wurtzite GaN with Sc on 16.7% of the cation sites, with the dopants filling whole columns along c, stress-free, Ga40Sc8N48 cell, lowest unconstrained path found for polarization reversal in 48 formula units by DFT-LDA (remark: not checked against measurements) => activation barrier for ferroelectric switching 100.2 meV per formula unit
In-doped wurtzite AlN with In on 8.33% of cation sites, filling adjacent (0001) planes one after another, lowest unconstrained ferroelectric switching pathway identified for 48 f.u., Al44In4N48 supercell, zero external stress by r2SCAN+rVV10 (remark: not checked against measurements) => activation barrier for ferroelectric switching 96.7 meV per formula unit
B-substituted wurtzite Al0.67Sc0.33N (16.7% cation-site substitution), (0001) thin film, -2% epitaxial strain, one Al24Sc16B8N48 SQS supercell, lowest unconstrained path found for ferroelectric switching of 48 f.u. by DFT (PBEsol) (remark: not checked against measurements) => activation barrier for ferroelectric switching 52.9 meV per formula unit
Ca-substituted polar orthorhombic HfO2 with Ca on 3.12% of cation sites and 1.56% of the O sites vacant to compensate it, (111)-oriented film at -3% epitaxial strain, biaxial, one Hf31CaO63 special quasirandom structure, uniform switching through the t-phase by r2SCAN+rVV10 (remark: not checked against measurements; the tetragonal structure is no minimum here, so the path may pass by others) => activation barrier for ferroelectric switching 47.3 meV per formula unit, ΔE(reversed − initial), same dopant site occupancy 27.7 meV per formula unit, spontaneous polarization P_s (half the switched charge along c) 54.2 μC/cm2, out-of-plane spontaneous polarisation 32.7 μC/cm2
wurtzite AlN co-doped with Mg (33.3% of cation sites) and Ta (16.7% of cation sites), zero stress, single Al24Mg16Ta8N48 SQS, homogeneous polarization switching via the nonpolar h-BN-like phase by DFT (PBEsol) (remark: not checked against measurements) => activation barrier for ferroelectric switching 7.3 meV per formula unit, ΔE(reversed − initial), same dopant site occupancy -15.0 meV per formula unit, spontaneous polarization P_s (half the switched charge along c) 107.7 μC/cm2
polar orthorhombic (Pca21) Hf0.5Zr0.5O2 with Ti on 6.25% of the cation sites, (001) film at 0% biaxial strain, one quasi-random Hf15Zr15Ti2O64 cell, lowest unconstrained path found for polarization reversal in 32 formula units by DFT-LDA (remark: not checked against measurements) => activation barrier for ferroelectric switching 31.9 meV per formula unit
Mg-substituted wurtzite ZnO (16.7% cation-site substitution), (0001) thin film, +1% epitaxial strain, one Zn40Mg8O48 SQS supercell, lowest unconstrained path found for ferroelectric switching of 48 f.u. by DFT (PBEsol) (remark: not checked against measurements) => activation barrier for ferroelectric switching 53.6 meV per formula unit
polar orthorhombic HfO2 (space group 29) with a cation-site Zr fraction of 25%, no applied stress, Hf24Zr8O64 quasirandom supercell (one configuration), homogeneous reversal via polar-spacer layer interchange by HSE06 on r2SCAN+rVV10 geometries (remark: not checked against measurements; may be too low, as this method's own top may lie elsewhere; another path to the same state is lower) => activation barrier for ferroelectric switching 49.4 meV per formula unit
wurtzite GaN co-doped with Mg (8.33% of cation sites) and Si (8.33% of cation sites), zero stress, single Ga40Mg4Si4N48 SQS, homogeneous polarization switching via the nonpolar h-BN-like phase by r2SCAN meta-GGA (remark: not checked against measurements) => activation barrier for ferroelectric switching 448.3 meV per formula unit, ΔE(reversed − initial), same dopant site occupancy 2.2 meV per formula unit, spontaneous polarization P_s (half the switched charge along c) 134.3 μC/cm2
wurtzite AlN with Zn on 16.7% of the cation sites and Hf on 16.7% of the cation sites, stress-free, one quasi-random Al32Zn8Hf8N48 cell, lowest unconstrained path found for polarization reversal in 48 formula units by DFT-LDA (remark: not checked against measurements) => activation barrier for ferroelectric switching 74.2 meV per formula unit
Fe-substituted polar orthorhombic Hf0.5Zr0.5O2 with Fe on 12.5% of cation sites and 3.12% of the O sites vacant to compensate it, stress-free, single Hf14Zr14Fe4O62 special quasirandom structure, collective polarization reversal through the Pbcm intermediate with oxygen crossing the cation planes by DFT-LDA (remark: not checked against measurements; includes an atom's hop to another site; an electronic state is unsure) => activation barrier for ferroelectric switching 120.3 meV per formula unit, ΔE(reversed − initial), same dopant site occupancy 18.5 meV per formula unit
polar orthorhombic HfO2 (space group 29) with a cation-site Ti fraction of 12.5%, unstressed, one Hf28Ti4O64 SQS, +P to −P along the lowest unconstrained path located, 32 f.u. switched by DFT-LDA (remark: not checked against measurements; the saddle is unconfirmed) => activation barrier for ferroelectric switching 47.7 meV per formula unit
HfO2, polar orthorhombic phase (Pca21), (011) film, biaxial strain ε = -1%, uniform switching, oxygen passing through the cation planes via the Pbcm structure by r2SCAN meta-GGA (remark: not checked against measurements) => activation barrier for ferroelectric switching 181.7 meV per formula unit, spontaneous polarization P_s (half the switched charge along c) 68.2 μC/cm2
cation-codoped polar orthorhombic HfO2 containing Y (3.12% of cation sites) and Ta (3.12% of cation sites), no applied stress, Hf30YTaO64 quasirandom supercell (one configuration), homogeneous reversal via polar-spacer layer interchange by DFT-LDA (remark: not checked against measurements; another path to the same state is lower) => activation barrier for ferroelectric switching 128.8 meV per formula unit
wurtzite ZnO co-doped with Na (16.7% of cation sites) and Al (16.7% of cation sites), zero stress, single Zn32Na8Al8O48 SQS, homogeneous polarization switching via the nonpolar h-BN-like phase by DFT (PBEsol) (remark: not checked against measurements) => activation barrier for ferroelectric switching 73.6 meV per formula unit, ΔE(reversed − initial), same dopant site occupancy -3.9 meV per formula unit, spontaneous polarization P_s (half the switched charge along c) 82.7 μC/cm2
cation-codoped polar orthorhombic ZrO2 containing Al (3.12% of cation sites) and Ta (3.12% of cation sites), stress-free, single Zr30AlTaO64 special quasirandom structure, collective polarization reversal through the Pbcm intermediate with oxygen crossing the cation planes by DFT (PBEsol) (remark: not checked against measurements) => activation barrier for ferroelectric switching 131.9 meV per formula unit, ΔE(reversed − initial), same dopant site occupancy -1.7 meV per formula unit, spontaneous polarization P_s (half the switched charge along c) 69.6 μC/cm2
In-substituted wurtzite Ga0.75Sc0.25N (2.08% cation-site substitution), unstressed, one Ga35Sc12InN48 SQS, +P to −P along the lowest unconstrained path located, 48 f.u. switched by DFT-LDA (remark: not checked against measurements) => activation barrier for ferroelectric switching 93.3 meV per formula unit
polar orthorhombic (Pca21) Hf0.5Zr0.5O2 with Mg on 3.12% of the cation sites and compensating vacancies on 1.56% of the O sites, (001) film at -2% biaxial strain, one quasi-random Zr16Hf15MgO63 cell, uniform polarization reversal with the polar and spacer layers swapping roles by DFT-LDA (remark: not checked against measurements) => activation barrier for ferroelectric switching 55.4 meV per formula unit, ΔE(reversed − initial), same dopant site occupancy 26.7 meV per formula unit, spontaneous polarization P_s (half the switched charge along c) 57.4 μC/cm2
polar orthorhombic Hf0.5Zr0.5O2 (space group 29) with a cation-site Ge fraction of 6.25%, (001)-oriented film at +1% epitaxial strain, biaxial, one Hf15Zr15Ge2O64 special quasirandom structure, uniform switching through the t-phase by HSE06 on r2SCAN+rVV10 geometries (remark: not checked against measurements; the tetragonal structure is distorted) => activation barrier for ferroelectric switching 24.3 meV per formula unit
Y–Sc co-doped polar o-phase ZrO2 (Pca2_1) with Y on 6.25% and Sc on 6.25% of cation sites, compensated by vacancies on 3.12% of O sites, no applied stress, Zr28Y2Sc2O62 quasirandom supercell (one configuration), homogeneous reversal via polar-spacer layer interchange by r2SCAN+rVV10 (remark: not checked against measurements; a more distorted form of the stress-free polar phase is lower) => activation barrier for ferroelectric switching 20.1 meV per formula unit, ΔE(reversed − initial), same dopant site occupancy 16.6 meV per formula unit, spontaneous polarization P_s (half the switched charge along c) 41.6 μC/cm2
Sc-substituted wurtzite GaN (25% cation-site substitution), (0001) film, -2% biaxial strain, Ga36Sc12N48 SQS cell, homogeneous polarization switching via the h-BN-like structure by HSE06 on r2SCAN+rVV10 geometries (remark: not checked against measurements) => activation barrier for ferroelectric switching 507.3 meV per formula unit
polar orthorhombic ZrO2 with both Sn substitution (3.12% of cation sites) and uncompensated O-site vacancies (1.56% of O sites), no applied stress, Zr31SnO63 quasirandom supercell (one configuration), homogeneous reversal via polar-spacer layer interchange by HSE06 on r2SCAN+rVV10 geometries (remark: not checked against measurements) => activation barrier for ferroelectric switching 44.9 meV per formula unit
polar orthorhombic (Pca2_1) HfO2, Zr on 50% of cation sites, dopants filling adjacent cation planes in turn, planes normal to the polar phase's c axis, lowest unconstrained ferroelectric switching pathway identified for 32 f.u., Hf16Zr16O64 supercell, zero external stress by r2SCAN+rVV10 (remark: not checked against measurements) => activation barrier for ferroelectric switching 56.7 meV per formula unit
cation-codoped polar orthorhombic ZrO2 containing Sc (12.5% of cation sites) and Ta (12.5% of cation sites), unstressed, one Zr24Sc4Ta4O64 SQS, +P to −P along the lowest unconstrained path located, 32 f.u. switched by HSE06 on r2SCAN+rVV10 geometries (remark: not checked against measurements; the saddle is unconfirmed) => activation barrier for ferroelectric switching 45.4 meV per formula unit
Y-substituted wurtzite Ga0.75Sc0.25N (2.08% cation-site substitution), unstressed, one Ga35Sc12YN48 SQS, +P to −P along the lowest unconstrained path located, 48 f.u. switched by HSE06 on r2SCAN+rVV10 geometries (remark: not checked against measurements) => activation barrier for ferroelectric switching 86.1 meV per formula unit
ZrO2, polar orthorhombic phase (Pca21), (001) film, biaxial strain ε = -1%, uniform switching, oxygen passing through the cation planes via the Pbcm structure by r2SCAN+rVV10 (remark: not checked against measurements) => activation barrier for ferroelectric switching 128.7 meV per formula unit, spontaneous polarization P_s (half the switched charge along c) 65.4 μC/cm2
Y-substituted wurtzite GaN (16.7% cation-site substitution), (0001) thin film, +1% epitaxial strain, one Ga40Y8N48 SQS supercell, lowest unconstrained path found for ferroelectric switching of 48 f.u. by DFT (PBEsol) (remark: not checked against measurements) => activation barrier for ferroelectric switching 81.7 meV per formula unit
wurtzite GaN with Gd on 41.7% of the cation sites, stress-free, one quasi-random Ga28Gd20N48 cell, uniform polarization reversal through the layered hexagonal structure by HSE06 on r2SCAN+rVV10 geometries (remark: not checked against measurements) => activation barrier for ferroelectric switching 202.3 meV per formula unit
polar orthorhombic (Pca21) ZrO2 with Y on 6.25% of the cation sites and compensating vacancies on 1.56% of the O sites, stress-free, one quasi-random Zr30Y2O63 cell, uniform polarization reversal through the tetragonal structure by DFT (PBEsol) (remark: not checked against measurements) => activation barrier for ferroelectric switching 30.2 meV per formula unit, ΔE(reversed − initial), same dopant site occupancy 13.0 meV per formula unit
cation-codoped polar orthorhombic HfO2 containing Gd (12.5% of cation sites) and Ta (12.5% of cation sites), no applied stress, one quasirandom Hf24Gd4Ta4O64 supercell, single-domain homogeneous reversal by way of the T phase (P4_2/nmc) by DFT (PBEsol) (remark: not checked against measurements) => activation barrier for ferroelectric switching 49.7 meV per formula unit, ΔE(reversed − initial), same dopant site occupancy -3.3 meV per formula unit, spontaneous polarization P_s (half the switched charge along c) 53.3 μC/cm2
Sc-substituted wurtzite GaN (16.7% cation-site substitution), zero stress, single Ga40Sc8N48 SQS, homogeneous polarization switching via the nonpolar h-BN-like phase by HSE06 on r2SCAN+rVV10 geometries (remark: not checked against measurements) => activation barrier for ferroelectric switching 342.0 meV per formula unit
Y-substituted polar orthorhombic ZrO2 with Y on 6.25% of cation sites and 1.56% of the O sites vacant to compensate it, ε = -3% (biaxial), (111) film, Zr30Y2O63 SQS supercell, uniform P reversal, spacer and polar layers trading places by HSE06 on r2SCAN+rVV10 geometries (remark: not checked against measurements) => activation barrier for ferroelectric switching 25.5 meV per formula unit